Computed values

Ca4Ag3Ga (P4/mmm, No. 123) / DFT-r2SCAN / shortest Ca–Ga distance: 3.16 angstrom / shortest Ca–Ag distance: 3.18 angstrom
TaAs (I41md, No. 109) / DFT-r2SCAN / elastic modulus c11: 316 GPa / elastic modulus c12: 155 GPa / elastic modulus c13: 125 GPa / elastic modulus c33: 263 GPa / elastic modulus c44: 99.3 GPa / elastic modulus c66: 185 GPa
ErCoGe2 (Cmcm, No. 63) / DFT-r2SCAN / shortest Co–Ge distance: 2.23 angstrom / shortest Er–Ge distance: 3.06 angstrom
CeUH2Br4 (P-6m2, No. 187) / r²SCAN+rVV10 / 5d orbital population per Ce atom (occupied states): 1.8 / 4f orbital population per Ce atom (occupied states): 1.2 / occupied Ce 4f band center relative to the valence band maximum: -0.92 eV / 6d orbital population per U atom (occupied states): 1.9 / 5f orbital population per U atom (occupied states): 2.7 / occupied U 5f band center relative to the valence band maximum: -0.38 eV